Calculated properties

When Cu(Me-amd) adsorbed on Al-terminated θ-CuAl2(001) precovered with 16.4 H per nm² (1.46 nm² cell, Me-amd: N,N'-dimethylacetamidinate) is calculated with rev-vdW-DF2 (remark: the surface itself rearranges; the layer rearranges into a higher form than its reference, and a lower one may exist; an adsorbed state may be short-lived; it may split as it lands; the search may have missed a lower arrangement of the layer; may include a further rebuilding of the surface), the net charge of the adsorbed species by Bader analysis is -0.80 e, the ΔWF on adsorption is -1.04 eV and the wavenumber of the stiffest harmonic adsorbate mode is 3086 cm-1.

When the complex formed by a boron dopant on a gallium site and a manganese dopant on a gallium site in wurtzite GaN (P6_3mc) (charge +2, spin 1, about Cs symmetry, nucleus: Ga with 4 N at 1.93 to 2.03 Å, 3.19 Å from the atom with the most spin, mean of 2 alike) is calculated with DD-PBE0 on HSE06 geometries, the ⁶⁹Ga nuclear quadrupole coupling eQV_zz/h is 21.8 MHz and the integrated spin magnetization in the atom's Voronoi volume is 0.008 electrons.